crystal	space group	functional	bulk modulus [GPa]	measured
LaPt2Al2	I4/mmm, No. 139	r2SCAN	123	-
Ba3SrN2F2	Cm, No. 8	r2SCAN	52	-
Al2TeS4	I4/m, No. 87	r2SCAN	23	-
Pd5AgSe	P4/mmm, No. 123	r2SCAN	147	-
SrHg3	P63/mmc	r2SCAN	37	-
Nd4Ge3S12	R3c, No. 161	r2SCAN	56	-
CaMn3N3	P21/m, No. 11	r2SCAN	102	-
Nb4W5	I4/mmm	r2SCAN	250	-
Sc5CoRu4	P4/mmm	r2SCAN	139	-
La2Pd5Pt5	Pmmm, No. 47	r2SCAN	169	-
BaZrBi2	R-3m, No. 166	r2SCAN+rVV10	50	-
FeP5O15	P21/m, No. 11	r2SCAN+U+rVV10	31	-
Nb2PtSe4S2	C2/m, No. 12	r2SCAN+rVV10	44	-
Mg2CoGe2	C2/m, No. 12	r2SCAN	80	-
Li2PaWO6	P-1, No. 2	r2SCAN	133	-
KCN	Cc	r2SCAN	16	KCN (NaCl type, Fm-3m): bulk modulus 14.3 GPa